Calculated properties

r2SCAN gives a Ge-on-Al substitution (Ge_Al) in corundum (Al2O3) (charge -1) a Ge-O bond length (3 nearest O atoms) of 2.07 angstrom, a Ge–O bond-stretching force constant (3 nearest O neighbours) of 3.8 eV/Å², an interatomic distance r between Ge and its 4th–6th closest O atoms of 2.29 angstrom and a k_stretch(Ge–O) for the 4th–6th nearest O of 0.8 eV/Å².